Simulation summary

Task: estimate the HSE06 on r2SCAN geometries result for cubic diamond (Fd-3m) with 0.781% substitution of C by Ge (dopant density 1.4×10²¹ cm⁻³) (periodic array of neutral dopants, at the undoped r2SCAN lattice, no spin-orbit coupling) (remark: this method missed its lab check).
Answer: theoretical change in the gap between the host-like VBM and CBM on doping -0.139 eV

Task: estimate the r2SCAN ΔSCF on r2SCAN+rVV10 geometries result for a C atom (in C12H29N3Ta; bonded to 2 H, N and C; 4.0 Å above the adsorbate-free surface's top heavy atom) of the adsorbed product of the step O-H* + Ta(NtBu)(NEt2)3 → O-Ta(NtBu)(NEt2)2* + HNEt2 on hydroxylated hexagonal La2O3(0001) (10.0 OH/nm²) (coverage 0.83 per nm²) (remark: its lab check passed, but had no case like this; one of several forms of this termination; the surface is metastable, as it has a lower form; the product may have lower forms; a little less sure, as it converged slowly).
Answer: C 1s binding energy (referenced to the vacuum level of the adsorbate-free surface, calibrated to one measured line) 289.10 eV

Task: estimate the ωB97M-V/C-PCM//B3LYP-D4 result for the aqueous cleavage of the Ge-Ge bond of Ge(OH)-Ge at a corner of a ten-atom cage cut from germanium and capped with H, as on a (111) face (a cluster model of germanium) by water (3 further explicit waters, in pure water, associative path) (remark: this method missed its lab check; ωB97M-V's barriers for Ge and SiGe are far above those from measured etch rates).
Answer: ΔG‡ at 25 °C (maximum rise in G from the reactants or any prior minimum) 146.8 kJ mol⁻¹ and log10 of the per-bond transition state theory rate in s⁻¹ at 25 °C in pure H2O -12.9

Task: estimate the r2SCAN result for an added Si atom in a-W50Si20N30 (relaxed from the largest voids, mean over sites) (remark: a learned potential made the glass).
Answer: Bader charge of Si at the transition state of the easiest hop 0.64 e, Bader volume of Si at the saddle point of the lowest-barrier hop 11.6 Å^3, Si magnetic moment at the saddle point of the easiest hop 0 μ_B and shortest interatomic distance to Si at the saddle point of the minimum-barrier jump 2.08 Å

Task: estimate the PBEsol result for structurally amorphous Ru36Ta54N10 (melt-quenched) (remark: a learned potential made the glass).
Answer: shortest N–N nearest-neighbor distance 2.49 Å, shortest d(N–Ru) 2.04 Å, shortest d(N–Ta) 1.98 Å, shortest Ru–Ru nearest-neighbor distance 2.40 Å, shortest d(Ru–Ta) 2.38 Å and shortest Ta–Ta nearest-neighbor distance 2.59 Å

Q: What does r2SCAN on r2SCAN+rVV10 geometries give for a surface Hf atom (bonded to 4 F and 4 O, and to N of the adsorbate; 2.5 Å below the adsorbate-free surface's top heavy atom) beside intact adsorbed benzotriazole on fluorinated monoclinic HfO2(-111), with 18.3 F per nm² (coverage 0.76 per nm²) (remark: the surface is metastable, as it has a lower form; a bond of the surface opens)?
A: The atoms-in-molecules (AIM) charge on Hf in the ground state is 2.73 e and the final-state Bader charge of Hf, including the core-hole charge is 2.87 e.

Task: estimate the HSE06 result for the S_O-Zr_Si associate in low quartz (SiO2) (net spin 0 μB at charge +2 and 1 μB at charge +1, in a metastable form at charge +2) (remark: it has rearranged away from the named sites).
Answer: charge-state transition level (+1/+2) referenced to the VBM 0.95 eV and charge-state transition level (+1/+2) under the CBM 6.88 eV

Q: What does DD-RSH-CAM give for a Mo_i center in trigonal Te (remark: an unsure finite-size correction; a lower state may be missing; a charge may not be stable; this method missed its lab check on levels)?
A: The zero-phonon line for electron capture in charge state +2 is 0.26 eV and the emission peak energy for radiative electron capture in charge state +2 is 0.19 eV.

Task: estimate the HSE06 on r2SCAN geometries result for an In atom (bonded to 6 O; 3.91 Å from the defect) at an O vacancy (charge 0; the missing O was bonded to 2 In and 2 Ga; nearest metals Ga at 1.7 Å, In at 1.9 Å, Ga at 2.6 Å, In at 2.7 Å and Ga at 3.6 Å) in amorphous In-Ga-Zn oxide (In:Ga:Zn = 2:3:1) (remark: such values missed their lab check, which had only other elements; a learned potential made the glass).
Answer: ¹¹⁵In quadrupole coupling C_Q (eQV_zz/h) 151 MHz

Task: estimate the PBEsol on HSE06 geometries result for interstitial Ti in zinc-blende GaAs in F-43m (charge +2, spin 1, about C3v symmetry, nucleus: Ga with 4 As at 2.44 to 2.46 Å, 6.21 Å from the atom with the most spin, mean of 3 alike) (remark: the isotropic part lacks core polarization).
Answer: A_iso(⁶⁹Ga) 5.90 MHz and axial hyperfine coupling constant b of ⁶⁹Ga (with A∥ = a + 2b) 0.15 MHz

Q: What does RPBE at r2SCAN's lattice give for the Mg_Si-F_i associate in 4H-SiC in P63mc, hexagonal (4H polytype, charge -1, C1 but nearly Cs symmetry, local vibrational mode: the 2nd highest of 6 found about its light atoms, mostly of atoms other than the defect's F and Mg) (remark: the structure changed as it relaxed; further local modes may be missing; may lie within the host's longitudinal optical band)?
A: The mode frequency (harmonic) is 980 1/cm.

Task: estimate the RPBE//r2SCAN+rVV10 result for the reaction O-H* + SiH2Cl2 → O-SiH2Cl* + HCl (first ligand exchange) on hydroxylated ZnO(10-10) (wurtzite) with 3.0 terminal OH, 3.0 bridging OH and 3.0 H2O per square nanometre (1.34 nm² cell) (remark: not checked against measurements).
Answer: ΔE_ads before reaction (negative if bound) 0.28 eV, E_rxn (separated products vs. separated reactants) 0.08 eV, energy change from the separated reactants to the separated products, at the energetically preferred site found 0.09 eV, reaction energy from separated reactants to adsorbed products, before desorption 0.17 eV and product desorption energy -0.09 eV